First-principles data

formula; space group; case; functional; remark; result
molybdenum monoarsenide; -; film with its surfaces parallel to the (001) planes, approx. thickness 10 Å, Fe instead of the outermost Mo; DFT-PBE; -; "nearest-neighbor distance averaged over all atoms 2.452 Å; height difference Δz between the highest and lowest atoms 7.796 Å; separation between a replacement atom and the closest atom in the rest of the thin film 2.362 Å"
ordered Hf0.5Zr0.5N; Pmmn; -; DFT (r2SCAN); -; density of electronic states g(E) within roughly 0.2 eV on either side of the Fermi level 0.226 states/eV per atom
InSbTe3; -; nanosheet; DFT-PBEsol; doubtful; ionization potential (IP) 5.19 eV
RePtS2Te2; Imm2; (110) surface, 10.2 Å film; DFT-PBE; doubtful: it includes the strain energy of another functional's geometry; surface energy σ 0.42 J/m^2